{"formula": "TbPtGa", "sg": "Pnma", "xc": "r²SCAN", "reflectance at a wavelength of 450 nm [%]": 41, "reflectance at a wavelength of 550 nm [%]": 47, "reflectance at a wavelength of 633 nm [%]": 54, "reflectance at a wavelength of 650 nm [%]": 54}
{"formula": "HfTiB3", "sg": "Cmcm", "xc": "r²SCAN", "reflectance at a wavelength of 450 nm [%]": 50, "reflectance at a wavelength of 550 nm [%]": 50, "reflectance at a wavelength of 633 nm [%]": 52, "reflectance at a wavelength of 650 nm [%]": 52}
{"formula": "BaPt2Ga", "sg": "Pmmn", "xc": "r²SCAN", "reflectance at a wavelength of 450 nm [%]": 47, "reflectance at a wavelength of 550 nm [%]": 55, "reflectance at a wavelength of 633 nm [%]": 60, "reflectance at a wavelength of 650 nm [%]": 59}
{"formula": "ordered Zr2Ga0.5Al0.5", "sg": "P4/mcc", "xc": "r²SCAN", "reflectance at a wavelength of 450 nm [%]": 51, "reflectance at a wavelength of 550 nm [%]": 51, "reflectance at a wavelength of 633 nm [%]": 49, "reflectance at a wavelength of 650 nm [%]": 49}
{"formula": "Mg2PtAu", "sg": "P4/mmm", "xc": "r²SCAN", "reflectance at a wavelength of 450 nm [%]": 73, "reflectance at a wavelength of 550 nm [%]": 74, "reflectance at a wavelength of 633 nm [%]": 76, "reflectance at a wavelength of 650 nm [%]": 76}
{"formula": "Mg4Ag", "sg": "R-3m", "xc": "r²SCAN", "reflectance at a wavelength of 450 nm [%]": 89, "reflectance at a wavelength of 550 nm [%]": 89, "reflectance at a wavelength of 633 nm [%]": 90, "reflectance at a wavelength of 650 nm [%]": 91}
{"formula": "Zr3As2", "sg": "Pnma", "xc": "r²SCAN", "reflectance at a wavelength of 450 nm [%]": 41, "reflectance at a wavelength of 550 nm [%]": 43, "reflectance at a wavelength of 633 nm [%]": 50, "reflectance at a wavelength of 650 nm [%]": 50}
{"formula": "Ba2MgAg4Ge3", "sg": "P-4m2", "xc": "r²SCAN", "reflectance at a wavelength of 450 nm [%]": 41, "reflectance at a wavelength of 550 nm [%]": 52, "reflectance at a wavelength of 633 nm [%]": 56, "reflectance at a wavelength of 650 nm [%]": 57}